Simulation summary

Compound  System  Method  Remark  Surface-normal component of the infrared intensity per cell [km/mol]
alpha-cristobalite SiO₂ (101) surface carrying 4.9 × 10¹⁴ single silanols/cm²  band of the bend of CH bonded to two C and Ir (mixed with the skeletal bend at CH bonded to two C and Ir; the 2nd highest in wavenumber of 5 such; one mode per cell) at the reacting site after the step O-H* + Ir(MeCp)(chd) → O-Ir(chd)* + MeCpH (chd = 1,3-cyclohexadiene), 1.6 nm² cell  DFT-PBEsol  not checked against measurements; the product may have lower forms  2.5